First-principles data

| Compound | Symmetry | System | Method | Volume [Å³ per atom] |
|---|---|---|---|---|
| tetragonal Ca3H2I4 | I4/mmm, #139 | at 1.5 GPa | PET-MAD-S 1.6 (machine-learned potential) | 36 |